Crystal; System; Functional; Remark; C_Q(¹⁷O) [MHz]
melt-quenched amorphous InGaZnO4 (quench rate 3 K/ps); O atom (bonded to 1 Ga and 2 Zn at 1.79 to 2.02 Å), undefected host, quenched structure no. 7; r²SCAN with semicore states; "such values missed their lab check; a learned potential made the glass"; 4.78